{"compound": "Rb3Mn2F9", "space_group": "C2", "method": "r2SCAN+U+rVV10", "E_f [eV/atom]": -2.97}
{"compound": "Li2Fe2(SO4)2F3", "space_group": "P1", "method": "r2SCAN+U", "E_f [eV/atom]": -2.06}
{"compound": "trigonal AlOF", "space_group": "P3̄, no. 147", "method": "GGA-PBE", "E_f [eV/atom]": -3.17}
{"compound": "filled skutterudite LaFe₄P₁₂", "method": "GGA-PBE", "E_f [eV/atom]": -0.65}
{"compound": "Ga8B9N9Se8", "space_group": "R-3m", "method": "r2SCAN+rVV10", "E_f [eV/atom]": -1.06}
{"compound": "rhombohedral NaIrS₂", "space_group": "R3̄m, no. 166", "method": "r2SCANh", "E_f [eV/atom]": -0.91}
{"compound": "rhombohedral ordered Rb₀.₅Na₀.₅RuO₃", "space_group": "R3, no. 146", "method": "r²SCAN", "E_f [eV/atom]": -1.39}
{"compound": "monoclinic CePt₂Sn₂", "space_group": "P2₁/m, no. 11", "method": "r²SCAN", "E_f [eV/atom]": -0.93}
{"compound": "monoclinic CoMn₂O₄", "space_group": "Cm, no. 8", "method": "r2SCAN+U+rVV10", "E_f [eV/atom]": -1.80}
{"compound": "monoclinic TlAlTi₂O₆", "space_group": "C2/m, no. 12", "method": "r2SCAN+rVV10", "E_f [eV/atom]": -2.98}
{"compound": "TlBaBr3", "space_group": "Pnma", "method": "r²SCAN", "E_f [eV/atom]": -1.90}
{"compound": "hexagonal ordered Na₀.₅Li₀.₅BeAs", "space_group": "P6₃/mmc, no. 194", "method": "r²SCAN", "E_f [eV/atom]": -0.53}
{"compound": "monoclinic BaCmF₆", "space_group": "C2, no. 5", "method": "r²SCAN", "E_f [eV/atom]": -3.76}
{"compound": "tetragonal LiMnN", "space_group": "P4/nmm, no. 129", "method": "r²SCAN", "E_f [eV/atom]": -0.54}
{"compound": "triclinic Cu₂CdSe₆", "space_group": "P1, no. 1", "system": "nonmagnetic calculation", "method": "r²SCAN", "E_f [eV/atom]": -0.22}
{"compound": "K3NdIr2O9", "space_group": "P-3m1", "method": "r²SCAN", "E_f [eV/atom]": -1.63}